- tetragonal V5B4 (I4/mmm): r2SCAN calculated energy gap 0.0 eV